DFT results

[r²SCAN+rVV10] triclinic AgRuCl₄ (P1̄, triclinic): magnetic moment = 0.00 Bohr magnetons per atom
[DFT (r2SCAN)] tetragonal MnPd₅Ag₂ (I4/mmm, tetragonal): magnetic moment = 0.64 Bohr magnetons per atom
[DFT (r2SCAN)] tetragonal Na₂ReF₆ (P4₂/mnm, tetragonal): magnetic moment = 0.33 Bohr magnetons per atom
[DFT (r2SCAN)] CaSc4In5 (P4/mmm): magnetic moment = 0.07 Bohr magnetons per atom
[r²SCAN+U] monoclinic Ba₂Cu(OH)₆ (barium hexahydroxocuprate(II)) (P2₁/c, monoclinic): magnetic moment = 0.00 Bohr magnetons per atom
[DFT (r2SCAN)] monoclinic Zr₄Fe₂Ga₅ (P2/m, monoclinic): magnetic moment = 0.27 Bohr magnetons per atom
[DFT (r2SCAN)] tetragonal Sc₅Sn₃ (I4/mcm, tetragonal): magnetic moment = 0.46 Bohr magnetons per atom
[r²SCAN+rVV10] monoclinic UAsSe₄ (P2/m, monoclinic): magnetic moment = 0.00 Bohr magnetons per atom
[DFT (r2SCAN)] tetragonal Mg₄MnRh₅ (P4/mmm, tetragonal): magnetic moment = 0.00 Bohr magnetons per atom
[DFT (r2SCAN)] orthorhombic UTaN₂ (Pnma, orthorhombic): magnetic moment = 0.00 Bohr magnetons per atom
[DFT (r2SCAN)] triclinic Hg₂TcF₆ (P1̄, triclinic): magnetic moment = 0.00 Bohr magnetons per atom
[r²SCAN+rVV10] rhombohedral Cs₃Y₃PuSe₈ (R3̄m, rhombohedral): magnetic moment = 0.00 Bohr magnetons per atom